PtCaP [No. 194]; DFT (PBEsol); logarithmically averaged phonon energy ħω_log 13.8 meV; clean-limit London penetration depth 47 nm; ξ0 (clean limit) 207 nm; spread of SC gap Δ(k) over the FS 43 %; electron–phonon coupling constant times mean square phonon energy 207 meV²